Simulation summary

monoclinic Zn3K2H8 (Pc, #7); DFT-r2SCAN; volume per atom 14.5 Å³ per atom
monoclinic Al2Mn4Bi2PbCaO16 (Pm, #6); r²SCAN+rVV10; exfoliation energy 41.5 meV/Å²; exfoliation energy excluding the vdW contribution 20.3 meV/Å²
orthorhombic AlLi3GeO5 (Pna21, #33); DFT-r2SCAN; E_f -2.47 eV atom⁻¹
monoclinic hafnium carbodiimide (C2/c, #15); DFT-r2SCAN; E_f -0.62 eV atom⁻¹
orthorhombic Mg3B2N4 (Ccce, #68), (113) surface plane; DFT-r2SCAN; ionization potential (IP) 4.68 eV
monoclinic MoTiCu4Cs2Te4Se4 (C2, #5); DFT-r2SCAN; B0 18 GPa
orthorhombic InCuIr2Hf3Sb2 (Imm2, #44), (010) surface plane; DFT-r2SCAN; surface energy 1.67 J m⁻²
hexagonal Pt4CaB (P6/mmm, #191); DFT-r2SCAN; volume per atom 16.2 Å³ per atom
Ac3N2 (R-3m); r²SCAN+rVV10; net spin moment 0.00 μB/atom
rhombohedral Ge3As2Te6 (R-3m, #166); vdW-DF3-opt2; E_f -0.05 eV atom⁻¹
tetragonal Ca11KSb6 (P4/nmm, #129); r²SCAN+rVV10; D_calc 3.49 g cm⁻³; energy relative to competing phases 42 meV per atom; E_coh 3.36 eV atom⁻¹
monoclinic HfAgCsTe3 (P21/m, #11); r²SCAN+rVV10; D_calc 6.59 g cm⁻³; energy relative to competing phases -5 meV per atom; E_coh 3.96 eV atom⁻¹